Calculated properties

Within r²SCAN, orthorhombic CuV2O5 (Pnma) is found to have a density ρ of 4.38 g/cm^3, an energy relative to competing phases of 17 meV/atom and an E_coh per atom of 5.61 eV atom⁻¹. tetragonal BaMgSb (P4/nmm) was studied in r²SCAN, where its density ρ equals 4.76 g/cm^3, its energy relative to competing phases equals 155 meV/atom, its E_coh per atom equals 2.92 eV atom⁻¹ and its DOS at the Fermi level equals 0.25 per eV per atom.